According to r2SCAN, harmonic, Sc$_7$Pd$_3$H$_8$ [P4/mmm] (element: H) has a r2SCAN frequency of the lowest optical mode at Γ (negative values denote imaginary frequencies) of 56 1/cm, a frequency of the top phonon branch at Γ at the r2SCAN level, ignoring LO-TO splitting of 1251 1/cm, a lowest cell-doubling phonon frequency (r2SCAN, negative if imaginary) of 28 1/cm, a max. imag. phonon freq. (r2SCAN, listed as negative, 0 if none) of 0 1/cm, a highest frequency in the r²SCAN phonon dispersion of 1300 1/cm and a mean phonon wavenumber at the r²SCAN level of 596 1/cm.
According to r2SCAN, harmonic, MgB$_2$O$_4$ [C2/c] has a r2SCAN frequency of the lowest optical mode at Γ (negative values denote imaginary frequencies) of 231 1/cm, a frequency of the top phonon branch at Γ at the r2SCAN level, ignoring LO-TO splitting of 1144 1/cm, a lowest cell-doubling phonon frequency (r2SCAN, negative if imaginary) of 95 1/cm, a max. imag. phonon freq. (r2SCAN, listed as negative, 0 if none) of 0 1/cm, a highest frequency in the r²SCAN phonon dispersion of 1284 1/cm and a mean phonon wavenumber at the r²SCAN level of 625 1/cm.
According to r2SCAN, harmonic, Fe$_8$Rh$_3$Pd [Immm] has a r2SCAN frequency of the lowest optical mode at Γ (negative values denote imaginary frequencies) of 101 1/cm, a frequency of the top phonon branch at Γ at the r2SCAN level, ignoring LO-TO splitting of 274 1/cm, a lowest cell-doubling phonon frequency (r2SCAN, negative if imaginary) of 63 1/cm, a max. imag. phonon freq. (r2SCAN, listed as negative, 0 if none) of 0 1/cm, a highest frequency in the r²SCAN phonon dispersion of 286 1/cm and a mean phonon wavenumber at the r²SCAN level of 196 1/cm.
At the r2SCAN, harmonic level, Au$_3$GaO$_4$ [Cmmm] shows a r2SCAN frequency of the lowest optical mode at Γ (negative values denote imaginary frequencies) of 71 1/cm, a frequency of the top phonon branch at Γ at the r2SCAN level, ignoring LO-TO splitting of 729 1/cm, a lowest cell-doubling phonon frequency (r2SCAN, negative if imaginary) of -40 1/cm, a max. imag. phonon freq. (r2SCAN, listed as negative, 0 if none) of -40 1/cm and a highest frequency in the r²SCAN phonon dispersion of 739 1/cm.